{"compound": "α-cristobalite SiO2(101) with 4.9 single silanols per nm²", "system": "band of the torsion of OH bonded to Si (mixed with the bend of OH bonded to Ru; the higher in wavenumber of 2 such; one mode per cell) at the reacting site after the step O-Ru(C5H5)(CO)2* + H2O → O-Ru(OH)(CO)2* + CpH (earlier: RuCpEt(CO)2 binds at O-H and loses Et as C2H6), 1.6 nm² cell", "method": "rev-vdW-DF2", "remark": "such values missed their lab check in r2SCAN+rVV10; the product may have lower forms", "harmonic vibrational wavenumber ν̃ [cm⁻¹]": 996}